DFT results

[r2SCAN with semicore states] a-InGaZnO₄ obtained at a quenching rate of 270 K ps⁻¹, O atom (bonded to 3 In at 2.07 to 2.13 Å), defect-free quenched configuration #1 (remark: such values missed their lab check; a learned potential made the glass): nuclear quadrupole coupling constant C_Q of ¹⁷O = 4.74 MHz